{"formula": "NiAs-type BaO(11-20)", "sg": "P6_3/mmc", "case": "7.5 Å slab", "xc": "HSE", "calculated VBM–CBM gap [eV]": 1.89, "measured": "bulk BaO (rocksalt, Fm-3m): band gap = 4.0 eV"}
{"formula": "Cu2CdGeSe4", "sg": "Pmn2_1", "case": "arsenic on the selenium site (As(Se)) (site 3 of 3), 1-in-16 replacement", "xc": "r²SCAN", "a [Å]": 8.097, "cell length b [Å]": 6.874, "lattice constant c [Å]": 6.632, "mean dopant-site bond length (CN = 4) [Å]": 2.410, "atomic volume change ΔΩ/Ω0 [%]": -0.154}
{"formula": "Heusler NbCo2Al(110)", "sg": "Fm-3m", "case": "8.3 Å slab", "xc": "PBEsol+DMFT", "largest lasting magnetic moment of any d shell in the paramagnetic regime [μ_B]": 0.351, "largest instantaneous d-shell magnetic moment [μ_B]": 1.747, "quasiparticle mass enhancement": 1.481}
{"formula": "ScMnF5", "sg": "C2/c", "case": "Sb substituting for Mn, 1 in 4", "xc": "GGA-PBEsol", "total spin magnetic moment of the cell [μ_B]": 16, "maximum site-projected spin moment [μ_B]": 4.264}
{"formula": "Al4P2AsSb", "sg": "I-4", "xc": "r²SCAN", "a [Å]": 5.705, "lattice constant c [Å]": 11.34}
{"formula": "Ti4Cu2O", "sg": "Fd-3m", "case": "cobalt on the copper site (Co(Cu)), 1-in-8 replacement", "xc": "r²SCAN", "density of states within about 0.4 eV of the Fermi energy [states/eV per atom]": 0.606, "spin polarisation near the Fermi level [%]": -10.33, "total spin magnetic moment of the cell [μ_B]": 10, "maximum site-projected spin moment [μ_B]": 1.046}
{"formula": "Co2Cu2Al", "sg": "I4/mmm", "xc": "GGA-PBEsol", "total magnetic moment per atom [μB/atom]": 0.26}
{"formula": "MgPdGa", "sg": "P-62m", "case": "(10-10) surface, 21.3 Å film", "xc": "HSE", "WF [eV]": 4.25}